We ran DFT-r2SCAN on GaAl3P2As2 (R3m) and found that its density is 3.477 g/cm³, its mean distance to the nearest neighbour is 2.396 Å, its lattice constant a is 3.941 Å, its lattice constant c is 38.60 Å and its mean distance from the As site to its 4 nearest neighbours is 2.435 Å.
When La3Y3Bi3Te2Se (Cm) (at a pressure of 3 GPa) is calculated with PET-MAD-S 1.6 (machine-learned potential), the lowest optical phonon at the zone centre (negative if imaginary) is 40.35 cm⁻¹.